Simulation summary

| formula | case | functional | length of the breaking N-N bond at the TS [Å] | ν_imag of the transition state (magnitude, slab frozen) [cm-1] | net Bader charge on the adsorbate in the activated complex [e] | ZPE correction to Ea,fwd [eV] |
|---|---|---|---|---|---|---|
| conversion of one adsorbed N2H4 to 2 adsorbed NH2 species on the molybdenum (110) surface precovered by CO at an areal density of 12.5 per nm² | 1.12 nm² cell | rev-vdW-DF2 | 2.00 | 516 | -0.15 | -0.15 |